Calculated properties

## V_O in a-Ga2O3, realization no. 8 of the 180-atom cell
HSE06 + transition-state theory with r2SCAN prefactors results
remark: a learned potential made the glass; not checked against measurements
log10 of the defect diffusivity in cm²/s, charge +2, 100 °C: -20.0
log10 of the defect diffusivity in cm²/s, charge +2, 200 °C: -16.2
log10 of the defect diffusivity in cm²/s, charge +2, 300 °C: -13.8
log10 of the defect diffusivity in cm²/s, charge +2, 400 °C: -12.1

## interstitial H in amorphous In-Ga oxide (In:Ga = 3:1), 180-atom sample no. 6
r2SCAN + transition-state theory results
remark: a learned potential made the glass; the activation energy is too high, to judge by measurements
log10 of the defect diffusivity in cm²/s, charge +1, 100 °C: -16.0
log10 of the defect diffusivity in cm²/s, charge +1, 200 °C: -13.1
log10 of the defect diffusivity in cm²/s, charge +1, 300 °C: -11.2
log10 of the defect diffusivity in cm²/s, charge +1, 400 °C: -9.9

## H interstitial in amorphous Ga-Zn-O (Ga:Zn = 1:5), realization no. 7 of the 150-atom cell
HISS + transition-state theory with r2SCAN prefactors results
remark: a learned potential made the glass; the activation energy is too high, to judge by measurements
log10 of the defect diffusivity in cm²/s, charge +1, 100 °C: -21.4
log10 of the defect diffusivity in cm²/s, charge +1, 200 °C: -17.2
log10 of the defect diffusivity in cm²/s, charge +1, 300 °C: -14.3
log10 of the defect diffusivity in cm²/s, charge +1, 400 °C: -12.3

## V_O defect in amorphous In-Ga-Zn oxide, In/Ga/Zn = 3/2/1, realization no. 8 of the 174-atom cell
HSE06 + transition-state theory with r2SCAN prefactors results
remark: a learned potential made the glass; not checked against measurements
common logarithm of the defect's effective diffusion coefficient in cm² s⁻¹, 100 °C, EF = EC, trapping at charge 0 included: -20.7
common logarithm of the defect's effective diffusion coefficient in cm² s⁻¹, 200 °C, EF = EC, trapping at charge 0 included: -16.7
common logarithm of the defect's effective diffusion coefficient in cm² s⁻¹, 300 °C, EF = EC, trapping at charge 0 included: -14.1
common logarithm of the defect's effective diffusion coefficient in cm² s⁻¹, 400 °C, EF = EC, trapping at charge 0 included: -12.2

## V_O defect in amorphous In-Ga-Zn oxide, In/Ga/Zn = 2/1/2, realization no. 2 of the 161-atom cell
HISS + transition-state theory with r2SCAN prefactors results
remark: a learned potential made the glass; not checked against measurements
common logarithm of the defect's effective diffusion coefficient in cm² s⁻¹, 100 °C, EF = EC, trapping at charge 0 included: -26.2
common logarithm of the defect's effective diffusion coefficient in cm² s⁻¹, 200 °C, EF = EC, trapping at charge 0 included: -20.8
common logarithm of the defect's effective diffusion coefficient in cm² s⁻¹, 300 °C, EF = EC, trapping at charge 0 included: -17.3
common logarithm of the defect's effective diffusion coefficient in cm² s⁻¹, 400 °C, EF = EC, trapping at charge 0 included: -14.9

## an O vacancy in amorphous In-Ga-Zn oxide (In:Ga:Zn = 5:1:3), 168-atom sample no. 5
HISS + transition-state theory with r2SCAN prefactors results
remark: a learned potential made the glass; not checked against measurements
common logarithm of the defect's effective diffusion coefficient in cm² s⁻¹, 100 °C, EF = EC, trapping at charge 0 included: -20.6
common logarithm of the defect's effective diffusion coefficient in cm² s⁻¹, 200 °C, EF = EC, trapping at charge 0 included: -16.8
common logarithm of the defect's effective diffusion coefficient in cm² s⁻¹, 300 °C, EF = EC, trapping at charge 0 included: -14.2
common logarithm of the defect's effective diffusion coefficient in cm² s⁻¹, 400 °C, EF = EC, trapping at charge 0 included: -12.4

## interstitial H in amorphous InGaZnO4 of low density (4.75 g/cm³), 168-atom sample no. 7
DD-PBE0 + transition-state theory with r2SCAN prefactors results
remark: a learned potential made the glass; the activation energy is too high, to judge by measurements
log10 of the defect diffusivity in cm²/s, charge +1, 100 °C: -23.1
log10 of the defect diffusivity in cm²/s, charge +1, 200 °C: -18.4
log10 of the defect diffusivity in cm²/s, charge +1, 300 °C: -15.3
log10 of the defect diffusivity in cm²/s, charge +1, 400 °C: -13.2

## an O vacancy in amorphous In-Ga-Zn oxide (In:Ga:Zn = 1:1:2), 162-atom sample no. 5
HSE06 (relaxed in HSE06) + transition-state theory with r2SCAN prefactors results
remark: a learned potential made the glass; not checked against measurements
log10 of the defect diffusivity in cm²/s, charge +2, 100 °C: -18.4
log10 of the defect diffusivity in cm²/s, charge +2, 200 °C: -14.9
log10 of the defect diffusivity in cm²/s, charge +2, 300 °C: -12.6
log10 of the defect diffusivity in cm²/s, charge +2, 400 °C: -11.0

## interstitial H in amorphous In-Ga-Zn oxide (In:Ga:Zn = 1:2:1), 171-atom sample no. 5
HISS + transition-state theory with r2SCAN prefactors results
remark: a learned potential made the glass; the activation energy is too high, to judge by measurements
log10 of the defect diffusivity in cm²/s, charge +1, 100 °C: -18.4
log10 of the defect diffusivity in cm²/s, charge +1, 200 °C: -14.8
log10 of the defect diffusivity in cm²/s, charge +1, 300 °C: -12.5
log10 of the defect diffusivity in cm²/s, charge +1, 400 °C: -10.9

## H interstitial in amorphous In-Ga-Zn-O (In:Ga:Zn = 1:4:1), realization no. 5 of the 174-atom cell
HSE06 + transition-state theory with r2SCAN prefactors results
remark: a learned potential made the glass; the activation energy is too high, to judge by measurements
common logarithm of the defect's effective diffusion coefficient in cm² s⁻¹, 300 °C, EF = EC, trapping at charge -1 included: -14.3

## oxygen vacancy in amorphous mixed In–Zn oxide, metal ratio In:Zn = 5:1, realization no. 6 of the 174-atom cell
HSE06 (relaxed in HSE06) + transition-state theory with r2SCAN prefactors results
remark: a learned potential made the glass; not checked against measurements
log10 of the defect diffusivity in cm²/s, charge +2, 100 °C: -18.0
log10 of the defect diffusivity in cm²/s, charge +2, 200 °C: -14.4
log10 of the defect diffusivity in cm²/s, charge +2, 300 °C: -12.0
log10 of the defect diffusivity in cm²/s, charge +2, 400 °C: -10.4

## oxygen vacancy in amorphous mixed In–Ga oxide, metal ratio In:Ga = 2:1, realization no. 7 of the 180-atom cell
r2SCAN + transition-state theory results
remark: a learned potential made the glass; not checked against measurements; corrected for the glass's own relaxation
log10 of the defect diffusivity in cm²/s, charge +2, 100 °C: -17.5
log10 of the defect diffusivity in cm²/s, charge +2, 200 °C: -14.1
log10 of the defect diffusivity in cm²/s, charge +2, 300 °C: -11.8
log10 of the defect diffusivity in cm²/s, charge +2, 400 °C: -10.3